{"compound": "Ge substituting for Ga near the a-Al2O3/a-InGaZnO4 interface", "system": "in the amorphous InGaZnO4, 2.2 Å away from interface 1", "method": "HISS", "remark": "one site in one model; shallow levels aren't counted", "charge state stable throughout the band gap of amorphous InGaZnO4 [e]": 1}
{"compound": "bare W(110) surface", "system": "C atom (bonded to O and Ru, and to 3 W of the surface; one of 3 alike) of intact adsorbed tricarbonyl(2,3-dimethylbutadiene)ruthenium, surface coverage 0.88 nm⁻²", "method": "r2SCAN ΔSCF on r2SCAN+rVV10 geometries", "remark": "not checked against measurements; at best metastable, as a reacted form is lower", "C 1s CLS with the bare-surface work function added, vs. gaseous Ru(dmbd)(CO)3 (C site bonded to O and Ru) [eV]": -3.36, "initial-state part of the C 1s shift (relative to C bonded to O and Ru in gaseous Ru(dmbd)(CO)3, after adding the adsorbate-free surface's work function) [eV]": 0.10, "final-state (screening) part of the C 1s shift (relative to C bonded to O and Ru in gaseous Ru(dmbd)(CO)3, after adding the adsorbate-free surface's work function) [eV]": -3.46}
{"compound": "a-SiO2 with OH:Si = 1:6 (Si36O75H6 cell)", "system": "reaction Si-O + H2O → Si-OH + H-O of one molecule with one Si-O bond, attack on Si bonded to 4 O, cleaving one typical 1.62 Å bond to O that bridges 2 Si at 142°", "method": "PBE0-D3(BJ) on r2SCAN+rVV10 geometries", "remark": "the same calculation in r2SCAN+rVV10 missed its lab check on reaction energies; the glass is a bond-switching model", "energy of reaction from the separated gas molecule and glass, negative when energetically favored [eV]": 0.15}
{"compound": "La on Ta's site in amorphous Ta4N5", "system": "mean over sites", "method": "r2SCAN", "remark": "a learned potential made the glass", "Bader effective charge of La, positive for electron loss [e]": 1.70, "Bader volume of La [Å^3]": 18.1, "magnetic moment of La [μB]": 0.0, "distance between La and the closest atom [Å]": 2.33}
{"compound": "clean monoclinic ZrO2(-111) surface", "system": "Si atom (bonded to N and 3 C; one of 2 alike) of intact adsorbed SiMe3(NHSiMe3), surface coverage 0.75 nm⁻²", "method": "HSE06 ΔSCF on r2SCAN+rVV10 geometries", "remark": "its lab check passed, but had no case like this; at best metastable, as a reacted form is lower", "Si 2p3/2 core-level binding energy (CLBE, from the surface's pre-adsorption vacuum level, aligned to one measured peak) [eV]": 106.05}
{"compound": "rutile SnO2", "space_group": "P42/mnm", "system": "Ca on Sn's site", "method": "HSE06", "remark": "a charge may not be stable", "ZPL position for electron capture by a center of charge -1 [eV]": 1.77, "reorganization energy for electron capture by the q = -1 defect [eV]": 1.35, "avg. phonon energy (e⁻ capture at q = -1) [meV]": 49, "lower bound to the Huang-Rhys S factor for electron capture at a centre in charge state -1": 27.7, "classical barrier for nonradiative electron capture in the -1 charge state [eV]": 0.03}
{"compound": "thermal ALD of RuAl on Al-terminated RuAl(100) from Ru(chd)(CO)3, then AlH3(N(CH3)3)", "system": "doses: 10 Pa for 2 s then 100 Pa for 10 s, with 5 s purges, chd: 1,3-cyclohexadiene", "method": "a mean-field microkinetic model on r2SCAN+rVV10//rev-vdW-DF2 (worse than guessing on published processes)", "remark": "this model missed its lab check; growth from the precursor alone may be false; the model has no sink for the precursor's carbon, so any that stays limits growth; some by-products' volatility is assumed; no growth of RuAl, with solid Al2O3 favoured; that may be false, as this functional puts deposition too far uphill; not yet steady", "net number of Al atoms deposited per unit area per cycle at 200 °C [atoms/nm²]": 0.036, "net number of Ru atoms deposited per unit area per cycle at 200 °C [atoms/nm²]": 0.00}
{"compound": "decomposition of adsorbed CCCHCO to adsorbed CHCC and adsorbed CO on the Ru(10-11) surface", "method": "rev-vdW-DF2", "remark": "not checked against measurements", "ΔEr (each adsorbed species calculated separately) [eV]": -0.77}